We ran r²SCAN shifted to the HSE06 gap + SOC on HgAtF (P-1) and found that its long-wavelength refractive index is 2.56, its ion-clamped dielectric constant is 6.57, its index of refraction at 589 nm is 2.59, its long-wavelength birefringence is 0.941, its refractive-index anisotropy at 589 nm is 1.141 and its absorption threshold for vertical transitions at α = 1 μm⁻¹ is 0.88 eV.
When Pt₂Co₇La₃ (No. 166) is calculated with r²SCAN, the DOS at the Fermi level (SOC included) is 0.35 per eV per atom and the cohesive energy with SOC is 4.68 eV per atom.
When RbScSe₂O₆ (No. 186) is calculated with r²SCAN shifted to the HSE06 gap, the n(E ⊥ c) at 589 nm is 1.85 and the nc(589 nm) is 1.68.
When BiLa₃Na₄S₈ (No. 166) is calculated with r²SCAN+rVV10, the basal-plane hole effective mass is 0.82 m_e and the hole eff. mass (c direction) is 2.0 m_e.
We ran r²SCAN on W₅V₄Ta (No. 123) and found that its Re(ε) at 633 nm is -0.62 and its absorptive part ε2 of the complex permittivity for 633 nm light is 24.
We ran r²SCAN on IrPSe (No. 31) and found that its hole effective mass along the b axis is 0.25 m_e, its hole effective mass along the a axis is 0.35 m_e and its hole eff. mass (c direction) is 0.86 m_e.
When Al₄RhMg (No. 51) is calculated with r²SCAN, the optical absorption per unit volume of a small spherical particle in water between 400 and 700 nm is 9.7 μm²/μm³ and the optical absorption per unit volume of a small spherical particle in water between 700 and 1350 nm is 4.3 μm²/μm³.
When AlPdBa (No. 198) is calculated with r²SCAN, the optical absorption per unit volume of a small spherical particle in water between 400 and 700 nm is 24 μm²/μm³ and the optical absorption per unit volume of a small spherical particle in water between 700 and 1350 nm is 7.1 μm²/μm³.